Calculated properties

With r²SCAN, we obtain for aluminium hydride(100) [Pnnm, #58] (8.1 Å film) (remark: doubtful: it includes the strain energy of another functional's geometry) a γ<sub>surf</sub> of 0.77 J/m2. With revPBE+D3(BJ), we obtain for Sn<sub>3</sub>InCu<sub>2</sub>Au<sub>2</sub> [P3m1, #156] a mean density of states in a window of roughly ±0.4 eV centred on E<sub>F</sub> of 0.310 states/eV per atom. Calculations on AlIn<sub>2</sub>P<sub>3</sub>(010) [Cc, #9] (10.5 Å film) with r2SCAN+D3(BJ) yield an electron affinity (EA) of 3.68 eV. Calculations on a neutral V<sub>Fe</sub> center in rhombohedral iron trifluoride [R-3c, #167] (32-atom cell) with PBEsol (remark: not the ground state; doubtful: the moment doesn't fit the electron count, so bands are partly filled on this k-mesh) yield a total spin moment m<sub>s</sub> of the cell of 31.33 μ_B and a maximum local spin moment of 4.100 μ_B. Calculations on a neutral Ga<sub>As</sub> center (site 6 of 8) in AlGaAs<sub>2</sub> [P3m1, #156] (48-atom cell, from the pure elements) with r²SCAN yield a formation energy of 2.65 eV. Calculations on MoHfN<sub>2</sub>(11-20) [P-6m2, #187] (7.3 Å film) with PBEsol yield a WF of 4.10 eV. With LDA, we obtain for B2 AlIr(110) [Pm-3m, #221] (6.3 Å film) a WF of 5.28 eV. Calculations on C38-type manganese aluminum germanide(100) (9.6 Å film) with LDA (remark: doubtful: it includes the strain energy of another functional's geometry) yield a γ<sub>surf</sub> of 1.72 J/m2. Calculations on PbAl [C2/m, #12] with MACE-MPA-0 (machine-learned potential) yield an atomic volume of 25.3 Å^3/atom. With MACE-MPA-0 (machine-learned potential), we obtain for a neutral Zn<sub>i</sub> center in Zn<sub>5</sub>CdO<sub>6</sub> [P3m1, #156] (36-atom cell, from the pure elements) a formation energy of 1.67 eV. With r2SCAN+D3(BJ), we obtain for a two-dimensional crystal of GaInSe<sub>2</sub> [Cm, #8] (2 layers) a cleaving energy of 0.36 J/m2. With r2SCAN+rVV10, we obtain for Ge<sub>2</sub>SeTe [Pmc2<sub>1</sub>, #26] a lattice constant a of 3.981 Å, a length of lattice vector b of 4.597 Å, a lattice parameter c of 11.44 Å, a density of 5.584 g/cm3, an average nearest-neighbor distance ⟨d<sub>NN</sub>⟩ of 2.600 Å and a mean layer spacing of 5.718 Å.